Computed values

| Compound | Symmetry | Method | V/N [Å³/atom] |
|---|---|---|---|
| Mg₃WS₆ | Fm3̄m, no. 225 | r2SCAN meta-GGA | 21.5 |